DFT results

At the LDA level, a film with its surfaces parallel to the (010) planes of LiBC5 (approximately 12 Å in thickness, {10-10}-oriented with respect to the parent hexagonal axes) shows an electron affinity (EA) of 5.25 eV.